Calculated properties

HfSiO4 [I41/amd], Al on Si's site next to Al on Si's site, charge -1, spin 1/2, about Cs symmetry, nucleus: Hf with 8 O at 2.07 to 2.32 Å, 2.19 Å from the atom with the most spin by HSE (remark: this charge is never the stable one; the isotropic part lacks core polarization) -> principal ¹⁷⁷Hf hyperfine value (smallest in size) -14.4 MHz, principal ¹⁷⁷Hf hyperfine value (middle in size) -14.9 MHz, principal ¹⁷⁷Hf hyperfine value (largest in size) -16.9 MHz
monoclinic HfO$_2$ [P2$_1$/c], zirconium-on-hafnium substitution adjacent to a fluorine-on-oxygen substitution, charge 0, spin 1/2, on the O site with 3 Hf at a mean 2.08 Å, about C1 symmetry, nucleus: Hf with 7 O at 2.04 to 2.25 Å, 5.79 Å from the atom with the most spin by HSE (remark: hardly checked against measurements for such a metal; the isotropic part lacks core polarization) -> principal ¹⁷⁷Hf hyperfine value (smallest in size) 4.64 MHz, principal ¹⁷⁷Hf hyperfine value (middle in size) 4.99 MHz, principal ¹⁷⁷Hf hyperfine value (largest in size) 5.22 MHz